First-principles data

r2SCAN meta-GGA predicts that an O atom (neighbours Ga at 1.85 Å (which has 4 O), In at 2.09 Å (4 O), In at 2.39 Å (6 O); 3.19 Å from the defect) at an O vacancy (charge +1; the missing O was bonded to 3 In; nearest metals In at 2.0 Å, In at 2.3 Å, In at 2.4 Å, Ga at 3.3 Å and Ga at 3.7 Å) in low-density a-InGaZnO4 (ρ = 4.75 g/cm³) (remark: not checked against measurements; a learned potential made the glass; this form is never the stable one in HSE06) has an isotropic ¹⁷O hyperfine coupling of -47.2 MHz, a principal ¹⁷O hyperfine value (smallest in size) of -30.3 MHz, a principal ¹⁷O hyperfine value (middle in size) of -30.4 MHz and a principal ¹⁷O hyperfine value (largest in size) of -81.0 MHz.